According to r2SCAN + SOC, CaPdPb [#62] (r2SCAN-relaxed structure, b < a < c) has a ballistic conductance per unit area across the (001) plane of 0.323 ×10¹⁵ S/m², a ballistic conductance per unit area across the (100) plane of 0.283 ×10¹⁵ S/m², a ballistic conductance per unit area across the (010) plane of 0.370 ×10¹⁵ S/m², a ballistic conductance per unit area across the (110) plane of 0.352 ×10¹⁵ S/m², a ballistic conductance per unit area across the (101) plane of 0.324 ×10¹⁵ S/m² and a ballistic conductance per unit area across the (011) plane of 0.369 ×10¹⁵ S/m².

According to PBEsol at r2SCAN's lattice, the complex formed by Bi on a lattice site and N in an interstitial position in diamond cubic Si [#227] (charge +2, Cs symmetry, local vibrational mode: the 3rd highest of 3, mostly of atoms other than the defect's N) has a harmonic vibrational frequency (64-site supercell, single k-point) of 535 cm-1.